Computed values

At the DFT-PBEsol level, monoclinic HfGeSi4N8 (Pm) (remark: doubtful: it includes the strain energy of another functional's geometry) shows a mixing enthalpy with respect to Pm GeSi2N4 and Pm HfSi2N4 of 18.03 meV per atom.